Calculated properties

[MS0] MgCdAgCu in F222 (remark: doubtful: it includes the strain energy of another functional's geometry): MgAg₂Cu–MgCd₂Cu mixing energy (I4/mmm endmembers as reference) = -22.61 meV/atom